DFT results

| crystal | symmetry | functional | remark | result |
|---|---|---|---|---|
| rhombohedral lithium cobalt gallium oxide (Li3CoGa3O8) | R-3m | r2SCAN+U shifted to the HSE06 gap | - | onset of direct absorption at 1 per μm 3.50 eV; calculated onset above band gap 0.27 eV; onset of direct absorption at 10 per μm 3.85 eV; direct absorption at 589 nm 0.00 per μm; efficiency of an ideal solar cell 0.5 μm thick by direct absorption 1.4 % |
| orthorhombic ordered Ba0.5Sr0.5Si2 | C2221 | r2SCAN | - | states at the Fermi level 0.047 per eV per atom |
| monoclinic strontium calcium iridium oxide (Sr3CaIr2O9) | P21/c | HSE06 | - | calculated band gap 0.54 eV |
| monoclinic MgPdZnGa2 intermetallic | P21/m | r2SCAN | - | states at the Fermi level 0.22 per eV per atom |
| monoclinic titanium telluride (Ti9Te16) | P2/m | r2SCAN+rVV10 | - | magnetic moment 0.06 μB/atom |
| Ti3FeAl3Si2 | P-62m | r2SCAN | - | field gradient Vzz (Ti) -2.22 ×10²¹ V/m²; field gradient's asymmetry (Ti) 0.47; quadrupole coupling size (Ti) 13.3 MHz; highest NQR line (Ti) 2.78 MHz; field gradient Vzz (Fe) -0.15 ×10²¹ V/m²; field gradient's asymmetry (Fe) 0.00 |
| orthorhombic indium bismuth telluride (In2BiTe) | Cmcm | r2SCAN+rVV10 | - | states at Fermi level with spin-orbit coupling 0.28 per eV per atom |
| NH5FeP3O10 | C2/c | r2SCAN+U | - | mean Bader charge (N) -1.15 e; mean Bader charge (H) 0.54 e; mean Bader charge (Fe) 2.09 e; mean Bader charge (P) 3.89 e; mean Bader charge (O) -1.53 e |
| tetragonal LaScPd intermetallic | P4/nmm | r2SCAN | metallic, and in good metals electrons carry most of the heat | bulk over shear modulus 4.47; longitudinal sound speed 3.69 km/s; transverse sound speed 1.53 km/s; mean sound speed 1.73 km/s; Debye temperature 176 K; minimum lattice thermal conductivity 0.44 W/(m K) |
| orthorhombic Mg8PtSn2 intermetallic | Immm | r2SCAN | - | width of hyperbolic range 0.00 eV; mean interband ε2 from 800 to 2500 nm 27 |
| BaAl2Sn2 | P4/nmm | r2SCAN | - | electrons per atom (filled shells, Ba 5p) 6.0; band centre from the Fermi level (filled shells, Ba 5p) -14.44 eV; electrons per atom (filled shells, Al 3p) 2.2; band centre from the Fermi level (filled shells, Al 3p) -3.76 eV; electrons per atom (filled shells, Sn 5s) 1.4; band centre from the Fermi level (filled shells, Sn 5s) -7.72 eV |
| BiPdIrO6 | P42nm | r2SCAN | - | volume 12.1 Å³/atom |